formula	symmetry	case	theory	remark	result
monoclinic ordered In0.75Al0.25P0.75Sb0.25	Cm	lattice parameters set to Ga3AlP3Sb values	r²SCAN	without LO-TO splitting	highest phonon wavenumber at q = 0 (without LO–TO splitting) 513 cm^-1
Y6InBiO2	Fm-3m	-	TASK	-	density of states within about 0.2 eV of the Fermi energy 0.848 states/eV per atom
orthorhombic YZrAg2	Amm2	-	HISS	-	cell volume per atom 22.6 Å³/atom
monoclinic ordered AlSi0.25Ge0.75P	Cm	-	r²SCAN	-	cell volume per atom 21.2 Å³/atom
Hf2TeSe	Pc	-	PET-OMat-S (machine-learned potential)	-	cell volume per atom 21.7 Å³/atom
HgMoO4	C2/c	-	HSE06	-	computed VBM–CBM gap 3.54 eV
Pd5GeSi4	P4/mmm	-	r²SCAN	doubtful	density of states within about 0.2 eV of the Fermi energy 0.331 states/eV per atom
ZrMoSi4C6	Pmm2	-	PBEsol	-	density of states within about 0.4 eV of the Fermi energy 0.193 states/eV per atom; shear modulus (VRH average) 39.80 GPa; polycrystalline Young's modulus (Hill) 112.2 GPa; isotropic Poisson ratio (VRH) 0.410; polycrystalline longitudinal elastic wave velocity v_l 7.666 km s⁻¹; shear sound speed (polycrystalline) 2.995 km s⁻¹
orthorhombic Nb2WSi6	C222	lattice parameters set to V2WSi6 values	PET-MAD-S 1.6 (machine-learned potential)	-	lowest zone-center optical phonon frequency (negative if imaginary) 180.2 cm^-1
monoclinic ordered Cu2ZrSe1.5S1.5	Cm	-	r²SCAN	-	effective mass of electrons 0.67 m_e
trigonal BaGa2Si2	P-3m1	-	LDA	-	ΔH_f -0.24 eV/atom
InSnF5	Immm	+1.5% biaxial strain in the (001) plane, other dimensions held	DD-RSH-CAM	-	computed direct band gap 5.950 eV
cubic CoIn4	Pm-3m	-	rev-vdW-DF2	-	density of states within about 0.2 eV of the Fermi energy 0.471 states/eV per atom
tetragonal ordered In0.75Al0.25As	I-42m	-	PET-OMat-S (machine-learned potential)	-	cell volume per atom 27.9 Å³/atom
tetragonal SrSO4	I41/amd	-	HSE06	-	computed VBM–CBM gap 7.67 eV
ZrAuHg4	P6/mmm	-	r²SCAN	-	density of states within about 0.2 eV of the Fermi energy 0.475 states/eV per atom
orthorhombic ordered Cd0.5Hg0.5S0.5Te0.5	Pmm2	biaxial ε_∥ = +1.6%, (001) plane	PBEsol	without LO-TO splitting	highest phonon wavenumber at q = 0 (without LO–TO splitting) 257 cm^-1
Ca2Al2Se5	P-3m1	-	RPA@r2SCAN	-	ΔH_f -1.56 eV/atom
orthorhombic La3LuS4	Cmmm	-	PET-OMAD-S (machine-learned potential)	-	ΔH_f -1.99 eV/atom
cubic K2LiGaF6	Fm-3m	-	SevenNet-0 (machine-learned potential)	-	ΔH_f -2.84 eV/atom
PtSSe	P3m1	at 6 GPa	rVV10	without LO-TO splitting	highest phonon wavenumber at q = 0 (without LO–TO splitting) 318 cm^-1
monoclinic ordered Cs0.5K0.5HS	Pm	biaxial ε_∥ = +1%, (100) plane	r²SCAN	-	cell volume per atom 28.0 Å³/atom
KNa2H2F	Amm2	-	r²SCAN	-	cell volume per atom 16.0 Å³/atom
TiPtAl2	Fm-3m	-	HISS	-	density of states within about 0.2 eV of the Fermi energy 0.273 states/eV per atom; spin polarisation near the Fermi level 64.38 %; maximum atom-resolved spin moment 1.757 Bohr magnetons